Calculated properties

According to an index that was given by hand, YAl3Ge3 (R-3) (gap: HSE06) (remark: with an index that was given by hand) has a mask-induced best-focus difference between two pitches of 7.1 nm, an absorber thickness for OD = 3 at λ = 193 nm of 44 nm, an image contrast of the mask's dense lines of 93.5 %, a film n at 193 nm of 1.80 and a k_film(193 nm) of 2.40.
According to DFT (r2SCAN), HgAs4 (P212121) has a cell volume per atom of 26 A^3/atom.
According to PBE0, LuCdF5 (P2_1/c, monoclinic) has a cell volume per atom of 13 A^3/atom.
At the phonons alone in r²SCAN, at 300 K level, YZr2B6 (P6/mmm, hexagonal) (spin-orbit: if heavy) shows a ρ_ph(300 K) from r2SCAN with any SOC correction of 9.86 μΩ-cm and a conduction-electron mean free path at room temperature calculated with r2SCAN plus any correction for spin-orbit interaction of 21.8 nm.
According to hybrid DFT (HSE06), In5Ta5O4(CN2)F20 (P2, monoclinic) (ISPIN = 1) has a cell volume per atom of 20 A^3/atom.
As measured, PbSiO3 (phase not stated) has a density of 6.49 g/cm³ (given as specific gravity). According to r²SCANh, PbSiO3 (Pm-3m) has a theoretical minimum direct energy gap of 4.36 eV, a theoretical E_g (with SOC) of 2.95 eV, a ρ of 9.29 g/cm^3 and an energy above the convex hull of competing phases of 421 meV/atom.
According to DFT (r2SCAN), the Zr5Cu4(0 0 1) surface (I4/mmm, tetragonal) has a WF of 3.9 eV.
According to Boltzmann equation in r²SCAN+rVV10, MgPo (F-43m, cubic) has a wave-like tunneling fraction of the lattice thermal conductivity at room temperature from the Boltzmann transport equation with r2SCAN of 1.11 %, a max/min LTC anisotropy at room temperature (DFT-r2SCAN + BTE) of 1.00, a lowest directional κ_L at room temperature (r2SCAN, phonon BTE) of 8.27 W/mK, an average phonon linewidth-to-frequency ratio at room temperature from the Boltzmann transport equation with r2SCAN of 2.11 % and a lattice thermal conductivity (κ_xx + κ_yy + κ_zz)/3 at room temperature (r2SCAN, BTE) of 8.27 W/mK.
At the r²SCANh level, Zn3ZrTi2N6 (P31m, trigonal) shows a cell volume per atom of 11 A^3/atom.
According to hybrid DFT (HSE06), HfZrTa2O9 (Pm, monoclinic) has a theoretical electronic band gap of 4.3 eV.
According to DFT (r2SCAN), Ta2NbRh (Fm-3m, cubic) has a modulus of rigidity of 98 GPa and an elastic modulus of 257 GPa.
At the hybrid DFT (HSE06) level, Ba2Ca2Zn3As3F5 (P4/nmm, tetragonal) (wavelength: 193) shows an index of refraction at λ = 193 nm (HSE06) of 1.04 and a Δn at 193 nm (HSE06 bands) of 0.240.
According to a learned potential, at 300 K with vibrations, on a structure that the potential relaxed and DFT didn't, Mg2TiTaO6 (P1, triclinic) has a V(300 K) from an ML potential including phonons of 10.82 A^3/atom.
At the DFT (r2SCAN) level, MgPtSi (Pnma) shows a K_0 of 132 GPa.
According to hybrid DFT (HSE06), MnGa2GeN4 (Pmn2_1, orthorhombic) has a site magnetic moment (max.) of 4.04 Bohr magnetons, a J_s of 0.00 T and a FM stabilisation energy against the most favourable competing order of -8 meV per magnetic atom.
At the DFT (r2SCAN) level, Sc4C3 (I-43d, cubic) shows a ρ of 3.84 g/cm^3, an energy above the convex hull of competing phases of -47 meV/atom and a cohesive energy of the solid of 6.20 eV per atom.
At the DFT (r2SCAN) level, the KGa3Al2SnP6(11-20) surface (R3m, rhombohedral) shows a WF of 4.7 eV.
According to PBEsol+DMFT at 600 K with no U on the anions, paramagnetic, at long wavelengths, FeO2 (C2/m, monoclinic) (double counting: following, bands: pbesol, kelvin: 600, wavelength: 633) has a zero-frequency electronic refractive index n(0) within DMFT of 1.91.
According to DFT (r2SCAN), Ti4N3 (P2/c, monoclinic) has a total magnetic moment per atom of 0.0 μ_B/atom.
At the DFT (r2SCAN) level, the Sm11Rh4Hg9(1 1 0) surface (Cmmm, orthorhombic) shows an E_surf of 1.0 J m⁻².
At the DFT (r2SCAN) level, BeAlF5 (C2/c) shows a theoretical electronic band gap of 9.2 eV.
According to DFT (r2SCAN), SrAlNbO5 (C2/c, monoclinic) has a heat of formation of -3.2 eV per atom.
At the hybrid DFT (HSE06) level, K4ZnSeS2 (P2_1, monoclinic) shows a theoretical minimum direct energy gap of 2.82 eV, a ρ of 2.52 g/cm^3 and an energy above the convex hull of competing phases of 102 meV/atom.
According to DD-r²SCANH with spin-orbit coupling, CsRu(CN)3 (I-43m, cubic) has a theoretical electronic band gap of 5.0 eV.
At the DFT (r2SCAN) level, NiPt2Sn4 (R-3m, rhombohedral) shows a total magnetic moment per atom of 0.0 μ_B/atom.
According to DFT (r2SCAN), Y4CoN5 (Immm, orthorhombic) has a total magnetic moment per atom of 0.0 μ_B/atom.
At the r²SCAN+U level, Ba3WO6 (C2/c, monoclinic) (temperature: 300) shows a c-axis lattice thermal conductivity at room temperature from the Boltzmann transport equation with r2SCAN+U of 0.74 W/mK.
According to hybrid DFT (HSE06), Be2Si7S16 (I-42m, tetragonal) has a total magnetic moment per atom of 0.0 μ_B/atom.
At the phonons alone in r²SCAN, at 300 K level, Y2Cu3Zn8Al6 (R-3m, rhombohedral) shows an electronic mean free path ℓ at room temperature calculated with r²SCAN of 13.8 nm.
At the r²SCAN+U level, Gd3BiTi4O14 (P2_1, monoclinic) (temperature: 300) (remark: without scattering by spins) shows a maximum directional κ_L at room temperature from the r2SCAN+U phonon Boltzmann transport equation of 3.17 W/mK, an average κ_L at room temperature without isotope scattering (r2SCAN+U, phonon BTE) of 2.63 W/mK, a κ_L along a at room temperature (BTE, r2SCAN+U) of 3.17 W/mK, a κ_lat,b (300 K, BTE, r²SCAN+U) of 2.76 W/mK and a c-axis lattice thermal conductivity at room temperature from the Boltzmann transport equation with r2SCAN+U of 1.97 W/mK.
According to Meep, on r²SCAN with the gap of HSE06, Si7Se12S2 (C2, monoclinic) has a wire grid polarizer contrast ratio at 193 nm of 53.9 dB and a transmittance of the wire-grid polariser at a wavelength of 193 nm of 28 %.
At the r²SCAN+rVV10 level, Hg2GaTe3Br (Pc) shows a theoretical electronic band gap of 1.4 eV.